Within HSE06 ΔSCF on r2SCAN geometries, the (S(N) + Sc(Ga)) complex in GaN (charge +1, atom: Ga with 3 N at 1.91 to 1.92 Å and 1 S at 2.25 Å, 2.3 Å from the defect) (remark: such values missed their lab check, which had only other elements) is found to have a Ga 2p binding energy shift with respect to the pristine bulk of 0.68 eV.
Within r2SCAN ΔSCF, a Ga atom (neighbours O at 1.85, 1.89, 1.93, 1.97 and 2.00 Å; nearest metal Ga at 2.91 Å) in amorphous In-Ga oxide (In:Ga = 1:5) (defect-free, quenched sample 8) (remark: not checked against measurements; a learned potential made the glass) is found to have a Ga 2p chemical shift in binding energy, referenced to the average of all Ga sites in the defect-free film of -0.02 eV.
A Ga atom (neighbours O at 1.82, 1.86, 1.88 and 1.92 Å; nearest metal Zn at 2.94 Å; 3.13 Å from the defect) at interstitial H (charge +1; as a hydroxyl; nearest metals Ga at 2.4 Å, Zn at 2.6 Å, Ga at 2.6 Å, Zn at 3.1 Å and Ga at 3.1 Å) in amorphous gallium-zinc oxide (5:1 Ga:Zn) was studied in HSE06 ΔSCF on r2SCAN geometries (remark: not checked against measurements; a learned potential made the glass; includes a lasting rearrangement of the glass; without the cell's charged background, about 0.2 eV higher per unit of positive charge), where its Ga 2p chemical shift in binding energy, referenced to the average of all Ga sites in the defect-free film equals 0.28 eV.
Within LAK ΔSCF on r2SCAN geometries, a metal with a share of the trapped electrons at an O vacancy holding one H (charge -1; with two electrons trapped on metals) in amorphous In-Ga oxide (In:Ga = 1:2) (remark: not checked against measurements; a learned potential made the glass; without the cell's charged background, about 0.2 eV higher per unit of positive charge; some sites aren't minima in HSE06; some sites include a lasting rearrangement of the glass; most sites are probably less stable than at charge +1) is found to have an avg. ΔBE(Ga 2p) (17 Ga sites, vs. mean Ga BE of the defect-free film) of -0.55 eV, a minimum Ga 2p core-level binding-energy shift over 17 Ga sites (relative to the Ga mean in the defect-free film) of -0.96 eV and a Ga 2p core-level binding energy shift relative to the Ga average in the defect-free film (maximum over 17 sites where the atom is Ga) of -0.09 eV.
A Ga atom (bonded to 1 O at 1.91 Å and 3 N at 1.93 to 1.94 Å; bonded to the added O; 1.7 Å into the GaN from the interface at the N face (000-1) of GaN) at an N dangling bond (backed by three Ga) with O in place of the N (charge 0; 1.2 Å into the GaN from the interface at the N face (000-1) of GaN) in a stack of Al2O3 on GaN(0001) was studied in PBEsol ΔSCF on HSE06 geometries (remark: atoms' shifts narrowly missed their lab check; one small model of the interface; the glass has partly ordered), where its defect-induced shift in the Ga 2p binding energy of the same atom equals 0.17 eV, its initial-state Ga 2p binding energy shift relative to the same atom in the defect-free structure equals 0.07 eV and its Ga 2p ΔBE, final-state part (with defect minus without, same atom) equals 0.10 eV.
A Ga atom (with a share of the trapped electrons; neighbours O at 1.87, 1.88 and 2.10 Å; nearest metal Zn at 2.62 Å; 1.49 Å from the defect) at an O vacancy (charge 0; the missing O was bonded to 1 Ga and 2 Zn; nearest metals Ga at 1.5 Å, Zn at 1.6 Å, Zn at 1.8 Å, Zn at 2.9 Å and Zn at 3.8 Å) in amorphous gallium-zinc oxide (1:1 Ga:Zn) was studied in HSE06 ΔSCF on r2SCAN geometries (remark: not checked against measurements; a learned potential made the glass), where its Ga 2p chemical shift in binding energy, referenced to the average of all Ga sites in the defect-free film equals -0.31 eV.
Within HSE06 ΔSCF on r2SCAN geometries, a Ga atom (with a share of the trapped electrons; neighbours O at 1.88, 1.89 and 1.93 Å; nearest metal Ga at 2.56 Å; 1.65 Å from the defect) at an O vacancy (charge 0; the missing O was bonded to 2 Ga and 1 Zn; nearest metals Ga at 1.4 Å, Ga at 1.6 Å, Zn at 2.4 Å, Ga at 3.1 Å and Ga at 3.3 Å) in amorphous gallium-zinc oxide (2:1 Ga:Zn) (remark: not checked against measurements; a learned potential made the glass) is found to have a Ga 2p chemical shift in binding energy, referenced to the average of all Ga sites in the defect-free film of -0.40 eV.